Simulation summary

Compound & Symmetry & System & Theory & Lowest optical phonon at the zone centre (negative if imaginary) [cm⁻¹] \\
\hline
AcCuOTe & P4/nmm, #129 & - & SevenNet-0 (machine-learned potential) & 23.52 \\
CdMnCr4Se8 & F-43m, #216 & - & DFT (PBEsol) & 80.28 \\
VWRhPt & Pmmm, #47 & shear strain of +4.5% between the [100] and [001] directions & HSEsol & 110.7 \\
Hg2GeTe4 & I-4, #82 & - & HSEsol & 35.94 \\
ZrTaFe2 & P4/mmm, #123 & keeping the ZrTaRu2 lattice & DFT (PBEsol) & 79.23 \\
ZnInGaHfN4 & Pm, #6 & - & HSE06 hybrid DFT & 97.45 \\
Au3Cu2 & Immm, #71 & - & HSE06 hybrid DFT & 63.50 \\
MnLi5 & Cmmm, #65 & keeping the MnPt5 lattice & MACE-MPA-0 (machine-learned potential) & 171.4 \\
WMoIrCo & Pmmm & +1.2% biaxial strain in the (001) plane & r2SCAN meta-GGA & 118.3 \\
HRhS2 & Pmn21, #31 & +1% isotropic strain within the (010) plane & rVV10 & 94.74 \\
MgHf2Au3 & P4/mmm, #123 & - & PET-OMat-S (machine-learned potential) & 47.33 \\
Ba3Zn2As4 & C2/m, #12 & keeping the Ba3Zn2P4 lattice & DFT (PBEsol) & 66.92 \\